Computed values

crystal; case; theory; remark; result
wurtzite ZnO with 4.17% Mg on the cation sublattice; unstressed single-domain crystal, disorder represented by a single Zn46Mg2O48 quasirandom cell; DFT (LDA); not checked against measurements; "piezoelectric coefficient e33 1.33 C/m2; piezoelectric coefficient e31 -0.69 C/m2; piezoelectric coefficient e15 -0.53 C/m2; e31,f -1.38 C/m2"
polar orthorhombic (Pca21) Hf0.5Zr0.5O2 with S on 3.12% of the anion sites; stress-free, one quasi-random Hf16Zr16O62S2 cell, single domain, axis 1 the long one and 3 along the polarization as counted from fluorite; DFT (PBEsol); not checked against measurements; "piezoelectric coefficient e33 -1.46 C/m2; piezoelectric coefficient e31 -1.33 C/m2; piezoelectric coefficient e32 -1.57 C/m2; piezoelectric coefficient e15 -0.21 C/m2; piezoelectric coefficient e24 0.73 C/m2"
polar orthorhombic (Pca21) HfO2 with Y on 12.5% of the cation sites, Ce on 6.25% of the cation sites and compensating vacancies on 3.12% of the O sites; stress-free, one quasi-random Hf26Y4Ce2O62 cell, single domain, axis 1 the long one and 3 along the polarization as counted from fluorite; DFT (PBEsol); "not checked against measurements; the polar phase is strongly distorted"; "piezoelectric coefficient e33 -0.51 C/m2; piezoelectric coefficient e31 -0.17 C/m2; piezoelectric coefficient e32 -0.73 C/m2; piezoelectric coefficient e15 0.22 C/m2; piezoelectric coefficient e24 0.56 C/m2"
beryllium-doped Hf0.5Zr0.5O2 in the polar Pca2_1 phase, Be on 3.12% of cation sites with compensating V_O on 1.56% of O sites; (001) layer strained biaxially by -2%, random alloy modelled by a single Zr16Hf15BeO63 SQS, no domain walls, long axis as 1 and polarization direction as 3, fluorite taken as the nonpolar reference; DFT (LDA); "not checked against measurements; functionals disagree widely"; piezoelectric coefficient e33 -1.34 C/m2
polar orthorhombic ZrO2 (space group Pca2_1) with 6.25% of the cations replaced by Y and 6.25% by Ta; 0 GPa, Zr28Y2Ta2O64 quasirandom supercell, single configuration, single domain, 1-axis on the long axis, 3-axis on the polarization vector as defined from cubic fluorite; DFT (LDA); not checked against measurements; "piezoelectric coefficient e33 -1.79 C/m2; piezoelectric coefficient e31 -1.24 C/m2; piezoelectric coefficient e32 -1.66 C/m2; piezoelectric coefficient e15 -0.17 C/m2; piezoelectric coefficient e24 0.80 C/m2"
Ca-Hf co-doped wurtzite AlN with 16.7% Ca and 16.7% Hf on the cation sites; (0001) film, εxx = εyy = +3%, single SQS cell (Al32Ca8Hf8N48), single ferroelectric domain; DFT (PBEsol); not checked against measurements; "piezoelectric coefficient e33 2.76 C/m2; piezoelectric coefficient e31 -0.51 C/m2; piezoelectric coefficient e15 -0.13 C/m2; e31,f -2.49 C/m2"
FE o-phase HfO2 (Pca2_1) containing substitutional Y (12.5% of cations, filling adjacent bc cation planes in turn) and compensating O vacancies (3.12% of O sites); at zero stress, Hf28Y4O62 supercell without domain walls, tensor axes: 1 long axis, 3 along P (P = 0 in fluorite); r2SCAN+rVV10; not checked against measurements; "piezoelectric coefficient e33 -1.20 C/m2; piezoelectric coefficient e31 -0.62 C/m2; piezoelectric coefficient e32 -1.28 C/m2; piezoelectric coefficient e15 -0.03 C/m2; piezoelectric coefficient e24 0.76 C/m2"
wurtzite GaN with 41.7% Sc on the cation sublattice; (0001) film, εxx = εyy = 0%, single SQS cell (Ga28Sc20N48), single ferroelectric domain; DFT (PBEsol); not checked against measurements; "piezoelectric coefficient e33 1.96 C/m2; piezoelectric coefficient e31 -0.56 C/m2; piezoelectric coefficient e15 -0.24 C/m2; e31,f -1.84 C/m2"